First-principles data

| Formula | Space group | Case | Functional | Remark | Result |
|---|---|---|---|---|---|
| Sr2FeTiO6 | R-3m | - | r²SCAN+U | - | incompressibility 173 GPa |
| In2MgS4 | Fd-3m, #227 | F atom occupying a S lattice site | a hydrogen-like model (on r²SCAN+rVV10's band mass) | a hydrogen-like estimate | HSE06 fluorine donor ionization energy 0.05 eV; HSE06 depth of the defect's deepest level from the nearer band edge 0.05 eV |
| As2Cs24Sn7Te23 | P1, #1 | - | HSEsol | - | calculated electronic band gap Eg with SOC included 0.68 eV; mass per unit volume 4.65 g/cm^3; formation energy ΔEcp relative to the most competing phases 28 meV/atom |
| Bi4Sc5Te | I4/m, #87 | - | r²SCAN+rVV10 | - | heat of formation -0.96 eV atom⁻¹ |